Relaxed structures from a DFT study of CH3C(CH3)NCCH2 adsorbed on Al/Cu-terminated η2-CuAl(001) (axes b < c < a)

They can include metastable forms and reference structures, such as a clean host or a free molecule. Learned potentials proposed many of the starting structures, and made any amorphous part.

A slab (Al60C5Cu55H8N), relaxed in rev-vdW-DF2 with the first 80 atoms held:
129
Lattice="11.861 0 0 -5.7262 10.3872 0 0 0 30" pbc="T T F"
Al 3.222 1.439 6
Cu 5.719 1.651 6.026
Al -0.295 3.516 6
Cu 2.202 3.728 6.026
Al 8.048 5.594 6
Cu -1.315 5.806 6.026
Al 4.531 7.671 6
Cu 7.028 7.883 6.026
Al 1.013 9.749 6
Cu 3.511 9.961 6.026
Al 8.217 1.863 6.053
Al 4.699 3.94 6.053
Al 1.182 6.018 6.053
Al -2.335 8.095 6.053
Al 6.008 10.173 6.053
Cu 1.074 1.818 7.314
Cu 9.417 3.895 7.314
Cu 5.9 5.973 7.314
Cu 2.382 8.05 7.314
Cu -1.135 10.128 7.314
Cu 10.333 1.429 7.399
Cu 6.815 3.507 7.399
Cu 3.298 5.584 7.399
Cu -0.219 7.662 7.399
Cu -3.737 9.739 7.399
Al 5.745 1.694 8.638
Al 2.228 3.772 8.638
Al -1.29 5.849 8.638
Al 7.054 7.926 8.638
Al 3.536 10.004 8.638
Al 2.954 0.985 8.86
Al -0.563 3.063 8.86
Al 7.78 5.14 8.86
Al 4.263 7.217 8.86
Al 0.745 9.295 8.86
Al 0.163 0.276 9.083
Al 8.507 2.353 9.083
Al 4.989 4.431 9.083
Al 1.472 6.508 9.083
Al -2.046 8.586 9.083
Cu 7.436 0.541 10.321
Cu 3.919 2.618 10.321
Cu 0.401 4.696 10.321
Cu -3.116 6.773 10.321
Cu 5.227 8.851 10.321
Cu 4.834 0.152 10.406
Cu 1.317 2.229 10.406
Cu -2.201 4.307 10.406
Cu 6.143 6.384 10.406
Cu 2.625 8.462 10.406
Al 9.552 0.107 11.668
Cu 0.189 0.319 11.694
Al 2.686 0.531 11.72
Al 6.035 2.185 11.668
Cu 8.532 2.397 11.694
Al -0.832 2.608 11.72
Al 2.517 4.262 11.668
Cu 5.015 4.474 11.694
Al 7.512 4.686 11.72
Al -1 6.34 11.668
Cu 1.497 6.551 11.694
Al 3.995 6.763 11.72
Al -4.518 8.417 11.668
Cu -2.02 8.629 11.694
Al 0.477 8.841 11.72
Cu 7.404 0.486 12.982
Cu 3.886 2.564 12.982
Cu 0.369 4.641 12.982
Cu -3.148 6.718 12.982
Cu 5.195 8.796 12.982
Cu 4.802 0.097 13.067
Cu 1.284 2.175 13.067
Cu -2.233 4.252 13.067
Cu 6.111 6.33 13.067
Cu 2.593 8.407 13.067
Al 0.214 0.362 14.305
Al 8.557 2.44 14.305
Al 5.04 4.517 14.305
Al 1.523 6.595 14.305
Al -1.995 8.672 14.305
Al 5.781 1.775 14.532
Al 7.108 7.998 14.53
Al 3.571 10.062 14.532
Al 2.286 3.795 14.554
Al -1.298 5.907 14.565
Al -0.56 3.068 14.678
Al 4.298 7.269 14.745
Al 0.772 9.35 14.738
Al 3.01 1.022 14.762
Al 7.792 5.212 14.777
Cu 0.627 5.072 15.966
Cu 3.194 5.473 16.031
Cu -0.273 7.525 16.025
Cu 10.244 1.279 16.057
Cu 6.741 3.375 16.089
Cu -3.823 9.613 16.083
Cu 7.692 0.973 16.175
Cu 4.146 3.105 16.248
Cu 5.48 9.285 16.179
Cu -2.803 7.21 16.26
Al 0.591 1.035 17.121
Al 8.959 3.092 17.111
Cu -0.481 3.208 17.147
Al 5.412 5.165 17.106
Al -1.618 9.319 17.105
Cu 0.824 9.431 17.24
Cu 3.019 1.202 17.27
Al 5.507 1.311 17.29
Cu 7.926 5.306 17.291
Cu 4.334 7.357 17.251
Al 6.83 7.541 17.3
Al 3.263 9.545 17.275
Al 1.804 7.086 17.41
Al 1.952 3.573 17.501
Al -1.339 5.507 17.511
C 1.1 5.947 18.945
N 1.86 4.772 19.195
C -0.178 6.043 19.479
H -0.658 7.029 19.47
H 3.322 2.7 19.732
C 2.63 4.689 20.241
H -0.537 5.33 20.23
H 4.564 3.797 20.399
C 3.501 3.501 20.462
H 3.102 6.72 20.678
C 2.736 5.826 21.213
H 3.343 3.109 21.48
H 1.754 6.093 21.628
H 3.427 5.589 22.031

A slab (Al60C5Cu55H8N), relaxed in rev-vdW-DF2 with the first 80 atoms held:
129
Lattice="11.861 0 0 -5.7262 10.3872 0 0 0 30" pbc="T T F"
Al 3.222 1.439 6
Cu 5.719 1.651 6.026
Al -0.295 3.516 6
Cu 2.202 3.728 6.026
Al 8.048 5.594 6
Cu -1.315 5.806 6.026
Al 4.531 7.671 6
Cu 7.028 7.883 6.026
Al 1.013 9.749 6
Cu 3.511 9.961 6.026
Al 8.217 1.863 6.053
Al 4.699 3.94 6.053
Al 1.182 6.018 6.053
Al -2.335 8.095 6.053
Al 6.008 10.173 6.053
Cu 1.074 1.818 7.314
Cu 9.417 3.895 7.314
Cu 5.9 5.973 7.314
Cu 2.382 8.05 7.314
Cu -1.135 10.128 7.314
Cu 10.333 1.429 7.399
Cu 6.815 3.507 7.399
Cu 3.298 5.584 7.399
Cu -0.219 7.662 7.399
Cu -3.737 9.739 7.399
Al 5.745 1.694 8.638
Al 2.228 3.772 8.638
Al -1.29 5.849 8.638
Al 7.054 7.926 8.638
Al 3.536 10.004 8.638
Al 2.954 0.985 8.86
Al -0.563 3.063 8.86
Al 7.78 5.14 8.86
Al 4.263 7.217 8.86
Al 0.745 9.295 8.86
Al 0.163 0.276 9.083
Al 8.507 2.353 9.083
Al 4.989 4.431 9.083
Al 1.472 6.508 9.083
Al -2.046 8.586 9.083
Cu 7.436 0.541 10.321
Cu 3.919 2.618 10.321
Cu 0.401 4.696 10.321
Cu -3.116 6.773 10.321
Cu 5.227 8.851 10.321
Cu 4.834 0.152 10.406
Cu 1.317 2.229 10.406
Cu -2.201 4.307 10.406
Cu 6.143 6.384 10.406
Cu 2.625 8.462 10.406
Al 9.552 0.107 11.668
Cu 0.189 0.319 11.694
Al 2.686 0.531 11.72
Al 6.035 2.185 11.668
Cu 8.532 2.397 11.694
Al -0.832 2.608 11.72
Al 2.517 4.262 11.668
Cu 5.015 4.474 11.694
Al 7.512 4.686 11.72
Al -1 6.34 11.668
Cu 1.497 6.551 11.694
Al 3.995 6.763 11.72
Al -4.518 8.417 11.668
Cu -2.02 8.629 11.694
Al 0.477 8.841 11.72
Cu 7.404 0.486 12.982
Cu 3.886 2.564 12.982
Cu 0.369 4.641 12.982
Cu -3.148 6.718 12.982
Cu 5.195 8.796 12.982
Cu 4.802 0.097 13.067
Cu 1.284 2.175 13.067
Cu -2.233 4.252 13.067
Cu 6.111 6.33 13.067
Cu 2.593 8.407 13.067
Al 0.214 0.362 14.305
Al 8.557 2.44 14.305
Al 5.04 4.517 14.305
Al 1.523 6.595 14.305
Al -1.995 8.672 14.305
Al 5.784 1.762 14.536
Al 2.263 3.836 14.537
Al -1.249 5.914 14.53
Al 3.573 10.089 14.522
Al 7.084 7.948 14.578
Al 2.986 1.041 14.727
Al 7.835 5.162 14.746
Al 4.251 7.267 14.731
Al -0.538 3.1 14.754
Al 0.774 9.344 14.762
Cu -3.832 9.637 15.992
Cu 10.296 1.258 16.111
Cu 6.728 3.38 16.077
Cu 3.222 5.438 16.073
Cu -0.304 7.518 16.076
Cu 5.48 9.246 16.068
Cu 7.698 0.98 16.188
Cu 4.178 3.066 16.184
Cu 0.66 5.112 16.184
Cu -2.877 7.219 16.164
Al 8.938 3.081 17.08
Al 5.442 5.204 17.131
Al 1.899 7.217 17.112
Al -1.656 9.293 17.119
Cu 3.039 1.127 17.217
Cu 4.361 7.378 17.228
Al 5.505 1.303 17.302
Cu -0.462 3.166 17.262
Al 1.962 3.3 17.28
Cu 7.875 5.332 17.255
Al -1.519 5.459 17.302
Cu 0.83 9.445 17.268
Al 3.328 9.6 17.277
Al 0.543 0.781 17.478
Al 6.87 7.678 17.539
C -4.611 8.862 19.148
N -5.348 10.095 19.222
H -0.798 1.987 19.64
H 9.583 1.071 20.04
H -3.013 7.744 19.972
C -3.611 8.658 20.023
C 5.655 10.298 20.18
C 10.65 1.207 20.295
H 5.525 8.246 20.848
H -3.336 9.393 20.789
C 5.321 9.26 21.21
H 10.684 1.554 21.34
H 4.263 9.356 21.495
H 5.918 9.416 22.124

A slab (Al60C5Cu55H8N), relaxed in rev-vdW-DF2 with the first 80 atoms held:
129
Lattice="11.861 0 0 -5.7262 10.3872 0 0 0 30" pbc="T T F"
Al 3.222 1.439 6
Cu 5.719 1.651 6.026
Al -0.295 3.516 6
Cu 2.202 3.728 6.026
Al 8.048 5.594 6
Cu -1.315 5.806 6.026
Al 4.531 7.671 6
Cu 7.028 7.883 6.026
Al 1.013 9.749 6
Cu 3.511 9.961 6.026
Al 8.217 1.863 6.053
Al 4.699 3.94 6.053
Al 1.182 6.018 6.053
Al -2.335 8.095 6.053
Al 6.008 10.173 6.053
Cu 1.074 1.818 7.314
Cu 9.417 3.895 7.314
Cu 5.9 5.973 7.314
Cu 2.382 8.05 7.314
Cu -1.135 10.128 7.314
Cu 10.333 1.429 7.399
Cu 6.815 3.507 7.399
Cu 3.298 5.584 7.399
Cu -0.219 7.662 7.399
Cu -3.737 9.739 7.399
Al 5.745 1.694 8.638
Al 2.228 3.772 8.638
Al -1.29 5.849 8.638
Al 7.054 7.926 8.638
Al 3.536 10.004 8.638
Al 2.954 0.985 8.86
Al -0.563 3.063 8.86
Al 7.78 5.14 8.86
Al 4.263 7.217 8.86
Al 0.745 9.295 8.86
Al 0.163 0.276 9.083
Al 8.507 2.353 9.083
Al 4.989 4.431 9.083
Al 1.472 6.508 9.083
Al -2.046 8.586 9.083
Cu 7.436 0.541 10.321
Cu 3.919 2.618 10.321
Cu 0.401 4.696 10.321
Cu -3.116 6.773 10.321
Cu 5.227 8.851 10.321
Cu 4.834 0.152 10.406
Cu 1.317 2.229 10.406
Cu -2.201 4.307 10.406
Cu 6.143 6.384 10.406
Cu 2.625 8.462 10.406
Al 9.552 0.107 11.668
Cu 0.189 0.319 11.694
Al 2.686 0.531 11.72
Al 6.035 2.185 11.668
Cu 8.532 2.397 11.694
Al -0.832 2.608 11.72
Al 2.517 4.262 11.668
Cu 5.015 4.474 11.694
Al 7.512 4.686 11.72
Al -1 6.34 11.668
Cu 1.497 6.551 11.694
Al 3.995 6.763 11.72
Al -4.518 8.417 11.668
Cu -2.02 8.629 11.694
Al 0.477 8.841 11.72
Cu 7.404 0.486 12.982
Cu 3.886 2.564 12.982
Cu 0.369 4.641 12.982
Cu -3.148 6.718 12.982
Cu 5.195 8.796 12.982
Cu 4.802 0.097 13.067
Cu 1.284 2.175 13.067
Cu -2.233 4.252 13.067
Cu 6.111 6.33 13.067
Cu 2.593 8.407 13.067
Al 0.214 0.362 14.305
Al 8.557 2.44 14.305
Al 5.04 4.517 14.305
Al 1.523 6.595 14.305
Al -1.995 8.672 14.305
Al 5.788 1.764 14.533
Al 2.286 3.836 14.52
Al 7.104 7.999 14.521
Al 3.574 10.066 14.535
Al -1.292 5.899 14.564
Al -0.53 3.078 14.72
Al 0.776 9.348 14.739
Al 2.988 1.036 14.765
Al 7.782 5.204 14.753
Al 4.294 7.261 14.751
Cu 0.621 5.097 16.037
Cu -0.266 7.518 16.017
Cu 10.246 1.29 16.071
Cu 6.752 3.37 16.08
Cu 3.185 5.464 16.075
Cu -3.821 9.599 16.076
Cu 7.707 0.98 16.185
Cu 4.178 3.065 16.194
Cu -2.814 7.202 16.221
Cu 5.469 9.28 16.178
Al 0.583 1 17.113
Al 8.972 3.114 17.131
Al 5.415 5.144 17.111
Al -1.604 9.297 17.088
Cu -0.466 3.226 17.217
Cu 0.83 9.435 17.231
Cu 3.043 1.15 17.27
Al 5.524 1.303 17.303
Al 1.982 3.425 17.303
Cu 7.925 5.304 17.259
Cu 4.323 7.343 17.258
Al 6.816 7.525 17.267
Al 3.253 9.527 17.272
Al -1.363 5.559 17.549
Al 1.773 7.068 17.471
C 0.983 6.219 19.142
N -0.449 6.27 19.252
H -3.003 6.217 19.745
H 2.751 5.372 19.944
C 1.663 5.454 20.016
H -2.898 7.966 20.073
C -1.015 6.952 20.205
C -2.5 6.975 20.358
H 1.17 4.88 20.809
H 0.726 8.103 20.76
C -0.237 7.784 21.18
H -2.76 6.823 21.418
H -0.833 8.662 21.469
H -0.028 7.214 22.099

A slab (Al60C5Cu55H8N), relaxed in rev-vdW-DF2 with the first 80 atoms held:
129
Lattice="11.861 0 0 -5.7262 10.3872 0 0 0 30" pbc="T T F"
Al 3.222 1.439 6
Cu 5.719 1.651 6.026
Al -0.295 3.516 6
Cu 2.202 3.728 6.026
Al 8.048 5.594 6
Cu -1.315 5.806 6.026
Al 4.531 7.671 6
Cu 7.028 7.883 6.026
Al 1.013 9.749 6
Cu 3.511 9.961 6.026
Al 8.217 1.863 6.053
Al 4.699 3.94 6.053
Al 1.182 6.018 6.053
Al -2.335 8.095 6.053
Al 6.008 10.173 6.053
Cu 1.074 1.818 7.314
Cu 9.417 3.895 7.314
Cu 5.9 5.973 7.314
Cu 2.382 8.05 7.314
Cu -1.135 10.128 7.314
Cu 10.333 1.429 7.399
Cu 6.815 3.507 7.399
Cu 3.298 5.584 7.399
Cu -0.219 7.662 7.399
Cu -3.737 9.739 7.399
Al 5.745 1.694 8.638
Al 2.228 3.772 8.638
Al -1.29 5.849 8.638
Al 7.054 7.926 8.638
Al 3.536 10.004 8.638
Al 2.954 0.985 8.86
Al -0.563 3.063 8.86
Al 7.78 5.14 8.86
Al 4.263 7.217 8.86
Al 0.745 9.295 8.86
Al 0.163 0.276 9.083
Al 8.507 2.353 9.083
Al 4.989 4.431 9.083
Al 1.472 6.508 9.083
Al -2.046 8.586 9.083
Cu 7.436 0.541 10.321
Cu 3.919 2.618 10.321
Cu 0.401 4.696 10.321
Cu -3.116 6.773 10.321
Cu 5.227 8.851 10.321
Cu 4.834 0.152 10.406
Cu 1.317 2.229 10.406
Cu -2.201 4.307 10.406
Cu 6.143 6.384 10.406
Cu 2.625 8.462 10.406
Al 9.552 0.107 11.668
Cu 0.189 0.319 11.694
Al 2.686 0.531 11.72
Al 6.035 2.185 11.668
Cu 8.532 2.397 11.694
Al -0.832 2.608 11.72
Al 2.517 4.262 11.668
Cu 5.015 4.474 11.694
Al 7.512 4.686 11.72
Al -1 6.34 11.668
Cu 1.497 6.551 11.694
Al 3.995 6.763 11.72
Al -4.518 8.417 11.668
Cu -2.02 8.629 11.694
Al 0.477 8.841 11.72
Cu 7.404 0.486 12.982
Cu 3.886 2.564 12.982
Cu 0.369 4.641 12.982
Cu -3.148 6.718 12.982
Cu 5.195 8.796 12.982
Cu 4.802 0.097 13.067
Cu 1.284 2.175 13.067
Cu -2.233 4.252 13.067
Cu 6.111 6.33 13.067
Cu 2.593 8.407 13.067
Al 0.214 0.362 14.305
Al 8.557 2.44 14.305
Al 5.04 4.517 14.305
Al 1.523 6.595 14.305
Al -1.995 8.672 14.305
Al 5.783 1.773 14.522
Al -1.263 5.932 14.519
Al 7.094 7.999 14.533
Al 3.572 10.066 14.535
Al 2.273 3.794 14.564
Al -0.566 3.098 14.717
Al 4.295 7.269 14.74
Al 3.009 1.018 14.754
Al 7.809 5.195 14.765
Al 0.769 9.343 14.75
Cu 0.643 5.081 16.032
Cu 3.192 5.474 16.02
Cu 10.251 1.286 16.07
Cu 6.732 3.367 16.076
Cu -0.272 7.506 16.072
Cu -3.827 9.617 16.08
Cu 7.693 0.961 16.178
Cu 4.147 3.091 16.224
Cu -2.851 7.216 16.195
Cu 5.48 9.299 16.185
Al 0.602 1.05 17.13
Al 8.936 3.07 17.113
Al 5.396 5.16 17.093
Al -1.628 9.304 17.11
Cu -0.47 3.226 17.213
Cu 4.342 7.36 17.234
Cu 3.026 1.192 17.261
Al 5.507 1.294 17.271
Cu 7.88 5.298 17.271
Al -1.475 5.467 17.305
Al 6.815 7.544 17.302
Cu 0.824 9.41 17.257
Al 3.254 9.527 17.272
Al 2.005 3.57 17.546
Al 1.813 7.045 17.469
C 1.42 5.94 19.132
N 2.157 4.712 19.253
H 3.349 2.454 19.75
H -0.202 7.069 19.896
C 0.395 6.157 19.977
H 4.81 3.401 20.132
C 2.999 4.54 20.229
C 3.744 3.257 20.386
H 0.109 5.442 20.758
H 3.137 6.615 20.815
C 3.311 5.614 21.23
H 3.71 2.94 21.44
H 4.354 5.515 21.561
H 2.673 5.509 22.123

A slab (Al60C5Cu55H8N), relaxed in rev-vdW-DF2 with the first 80 atoms held:
129
Lattice="11.861 0 0 -5.7262 10.3872 0 0 0 30" pbc="T T F"
Al 3.222 1.439 6
Cu 5.719 1.651 6.026
Al -0.295 3.516 6
Cu 2.202 3.728 6.026
Al 8.048 5.594 6
Cu -1.315 5.806 6.026
Al 4.531 7.671 6
Cu 7.028 7.883 6.026
Al 1.013 9.749 6
Cu 3.511 9.961 6.026
Al 8.217 1.863 6.053
Al 4.699 3.94 6.053
Al 1.182 6.018 6.053
Al -2.335 8.095 6.053
Al 6.008 10.173 6.053
Cu 1.074 1.818 7.314
Cu 9.417 3.895 7.314
Cu 5.9 5.973 7.314
Cu 2.382 8.05 7.314
Cu -1.135 10.128 7.314
Cu 10.333 1.429 7.399
Cu 6.815 3.507 7.399
Cu 3.298 5.584 7.399
Cu -0.219 7.662 7.399
Cu -3.737 9.739 7.399
Al 5.745 1.694 8.638
Al 2.228 3.772 8.638
Al -1.29 5.849 8.638
Al 7.054 7.926 8.638
Al 3.536 10.004 8.638
Al 2.954 0.985 8.86
Al -0.563 3.063 8.86
Al 7.78 5.14 8.86
Al 4.263 7.217 8.86
Al 0.745 9.295 8.86
Al 0.163 0.276 9.083
Al 8.507 2.353 9.083
Al 4.989 4.431 9.083
Al 1.472 6.508 9.083
Al -2.046 8.586 9.083
Cu 7.436 0.541 10.321
Cu 3.919 2.618 10.321
Cu 0.401 4.696 10.321
Cu -3.116 6.773 10.321
Cu 5.227 8.851 10.321
Cu 4.834 0.152 10.406
Cu 1.317 2.229 10.406
Cu -2.201 4.307 10.406
Cu 6.143 6.384 10.406
Cu 2.625 8.462 10.406
Al 9.552 0.107 11.668
Cu 0.189 0.319 11.694
Al 2.686 0.531 11.72
Al 6.035 2.185 11.668
Cu 8.532 2.397 11.694
Al -0.832 2.608 11.72
Al 2.517 4.262 11.668
Cu 5.015 4.474 11.694
Al 7.512 4.686 11.72
Al -1 6.34 11.668
Cu 1.497 6.551 11.694
Al 3.995 6.763 11.72
Al -4.518 8.417 11.668
Cu -2.02 8.629 11.694
Al 0.477 8.841 11.72
Cu 7.404 0.486 12.982
Cu 3.886 2.564 12.982
Cu 0.369 4.641 12.982
Cu -3.148 6.718 12.982
Cu 5.195 8.796 12.982
Cu 4.802 0.097 13.067
Cu 1.284 2.175 13.067
Cu -2.233 4.252 13.067
Cu 6.111 6.33 13.067
Cu 2.593 8.407 13.067
Al 0.214 0.362 14.305
Al 8.557 2.44 14.305
Al 5.04 4.517 14.305
Al 1.523 6.595 14.305
Al -1.995 8.672 14.305
Al 5.783 1.766 14.532
Al 2.265 3.837 14.535
Al -1.252 5.92 14.512
Al 7.099 7.946 14.565
Al 3.549 10.078 14.558
Al 2.969 1.031 14.711
Al 0.736 9.344 14.717
Al -0.541 3.092 14.771
Al 7.842 5.178 14.759
Al 4.286 7.252 14.796
Cu -0.313 7.508 16.047
Cu 5.441 9.215 15.971
Cu -3.85 9.63 16.007
Cu 6.744 3.383 16.065
Cu 3.218 5.434 16.08
Cu 7.708 0.986 16.169
Cu 10.326 1.216 16.163
Cu 4.191 3.072 16.17
Cu 0.651 5.106 16.164
Cu -2.882 7.239 16.216
Al -1.631 9.319 17.049
Al 8.937 3.054 17.111
Al 5.434 5.174 17.137
Al 1.9 7.249 17.066
Cu 3.068 1.143 17.171
Cu 0.828 9.448 17.189
Al 5.537 1.315 17.302
Cu -0.465 3.161 17.282
Al 1.959 3.301 17.266
Cu 7.859 5.342 17.278
Al -1.526 5.446 17.279
Cu 4.34 7.331 17.356
Al 6.846 7.678 17.537
Al 3.314 9.714 17.47
Al 0.587 0.754 17.6
C 4.869 8.492 18.926
N 6.168 8.793 18.976
H -3.147 9.003 19.194
C 3.782 9.292 19.445
C -5.062 10.057 19.415
H 2.882 8.706 19.671
C -3.653 9.698 19.887
H 2.707 0.205 19.992
H 10.984 1.052 20.244
H 3.952 10.084 20.175
C 0.014 0.485 20.543
H 0.755 1.228 20.879
H -3.702 9.187 20.867
H 5.899 10.241 21.415
